- RuSi in Pm-3m, under a constant hydrostatic pressure of 8 GPa, in shear on (110) along [001], other stresses relaxed, stress and strain counted from the hydrostatic state: RPBE Cauchy shear stress τ under 1.4% shear deformation 1.09 GPa, Cauchy shear stress τ under 3.5% shear deformation 2.93 GPa, Cauchy shear stress τ under 7% shear deformation 6.35 GPa, Cauchy shear stress τ under 10.5% shear deformation 9.74 GPa
- Ge in Fd-3m, ordered Se-for-Ge substitution (1 per 16 Ge sites), Ge₁₅Se (F-43m), uncharged cell, pure shear stress on (111) along [11-2], other stresses zero: GGA-PBEsol Cauchy shear stress τ under 21% shear deformation 2.75 GPa, Cauchy shear stress τ under 24.5% shear deformation 3.06 GPa, Cauchy shear stress τ under 28% shear deformation 3.23 GPa, Cauchy shear stress τ under 29.9% shear deformation 3.23 GPa, Cauchy shear stress τ under 31.5% shear deformation 3.23 GPa, Cauchy shear stress τ under 35% shear deformation 3.10 GPa
- B1 N1 in P6₃mc, wurtzite, (0001)[1-100] shear, all other stress components relaxed: r²SCAN Cauchy shear stress τ under 21% shear deformation 62.7 GPa, Cauchy shear stress τ under 24.5% shear deformation 68.7 GPa
- Al1 N1 in P6₃mc, ordered O-for-N substitution (1 per 8 N sites), wurtzite-type Al₈N₇O, charge-neutral Cm cell, (10-10)[-12-10] shear with the remaining stresses relaxed to zero: r²SCAN (remark: the cell distorts with no load, and only one orientation of that was followed) Cauchy shear stress τ under 1.4% shear deformation 1.49 GPa, Cauchy shear stress τ under 3.5% shear deformation 3.81 GPa, Cauchy shear stress τ under 7% shear deformation 7.54 GPa, Cauchy shear stress τ under 10.5% shear deformation 10.9 GPa, Cauchy shear stress τ under 14% shear deformation 13.8 GPa, Cauchy shear stress τ under 17.5% shear deformation 16.1 GPa
- Ru in Fm-3m, shear plane (111), shear direction [11-2], remaining stresses zero: GGA-PBEsol Cauchy shear stress τ under 1.4% shear deformation 2.15 GPa, Cauchy shear stress τ under 3.5% shear deformation 5.33 GPa, Cauchy shear stress τ under 7% shear deformation 10.8 GPa
- In1 P1 in F-43m, ordered As-for-P substitution (1 per 8 P sites), In₈P₇As (F-43m), uncharged cell, pure shear stress on (111) along [11-2], other stresses zero: RPBE Cauchy shear stress τ under 42% shear deformation 4.07 GPa